Task: estimate the r2SCAN result for tetragonal Ru₅MgY₂Si₂ in P4/mbm, no. 127.
Answer: mean Bader charge (Y) 1.67 e, mean Bader charge (Mg) 1.55 e, mean Bader charge (Ru) -1.21 e and mean Bader charge (Si) 0.58 e

Q: What does r2SCAN+rVV10 give for tetragonal CuSrPS₄ in I4̄, no. 82?
A: The quadrupole coupling size (Cu) is 10.3 MHz, the highest NQR line (Cu) is 5.17 MHz, the field gradient Vzz (P) is 1.26 ×10²¹ V/m², the field gradient's asymmetry (P) is 0.00, the field gradient Vzz (S) is 18.5 ×10²¹ V/m² and the field gradient's asymmetry (S) is 0.03.

Q: What does r2SCAN give for tetragonal RuNi₂YB in P4/mmm, no. 123?
A: The states at the Fermi level per eV per atom of its element (Y 4d) is 0.031, the states at the Fermi level per eV per atom of its element (Ni 3d) is 0.20, the states at the Fermi level per eV per atom of its element (Ru 4d) is 0.16 and the states at the Fermi level per eV per atom of its element (B 2p) is 0.084.

Q: What does r2SCAN shifted to the HSE06 gap give for Cs2ZrAs2O6 in P-3m1?
A: The onset of direct absorption at 1 per μm is 4.55 eV, the theoretical onset above band gap is 0.17 eV, the onset of direct absorption at 10 per μm is 4.90 eV, the direct absorption at 589 nm is 0.00 per μm and the efficiency of an ideal solar cell 0.5 μm thick by direct absorption is 0.0 %.

Q: What does r2SCAN with spin–orbit coupling give for tetragonal NiFe₅ in P4/mmm, no. 123?
A: The spin magnetisation is 2.41 T.

Q: What does r2SCAN give for monoclinic Li₂PoS₃ in P2₁/c, no. 14?
A: The mean Bader basin volume (Li) is 4.0 Å³, the mean Bader basin volume (Po) is 21.8 Å³ and the mean Bader basin volume (S) is 31.6 Å³.

Task: estimate the r2SCAN result for monoclinic MgCaSrSi₂O₇ in P2₁, no. 4.
Answer: distance to the next valence band 0.00 eV

Q: What does r2SCAN give for tetragonal Ni₂YbP₂ in I4/mmm, no. 139?
A: The mean interband ε2 from 800 to 2500 nm is 26.

Q: What does r2SCAN give for orthorhombic AlIr₆Sc₅ in Immm, no. 71?
A: The states at the Fermi level is 0.10 per eV per atom.

Task: estimate the r2SCAN result for La3Mg3IrAu2 in P-62m.
Answer: electrons per atom (filled shells, La 5d) 2.4, band centre from the Fermi level (filled shells, La 5d) -2.16 eV, electrons per atom (filled shells, La 4f) 0.2, band centre from the Fermi level (filled shells, La 4f) -1.76 eV, electrons per atom (filled shells, Ir 5d) 8.4 and band centre from the Fermi level (filled shells, Ir 5d) -2.38 eV

Q: What does r2SCAN give for tetragonal Zn₂NiCo in P4/mmm, no. 123?
A: The reflectance (450 nm) is 45 %, the reflectance (550 nm) is 54 %, the reflectance (633 nm) is 57 % and the reflectance (650 nm) is 56 %.

Task: estimate the r2SCAN+rVV10 result for MnGaSe3 in Cmc21.
Answer: states at the Fermi level per eV per atom of its element (Mn 3d) 0.30, states at the Fermi level per eV per atom of its element (Ga 4s) 0.007, states at the Fermi level per eV per atom of its element (Ga 4p) 0.030 and states at the Fermi level per eV per atom of its element (Se 4p) 0.29